Computed values

Ba$_{15}$CdHf$_{4}$Ti$_{12}$O$_{48}$ [Cm, monoclinic]
functional: hybrid DFT (HSE06)
magnetization M: 0.00 μB per atom

K4Ge2Si3O12 [R-3c]
functional: DFT (r2SCAN)
magnetization M: 0.00 μB per atom